r²SCAN+U predicts that Ba4PuNb3O12 [Im-3m, No. 229] has a density of states at the Fermi level of 0.14 per eV per atom.

DFT (r2SCAN) gives Zr2PdGa3 [Cm, No. 8] a C46 of 4.0 GPa.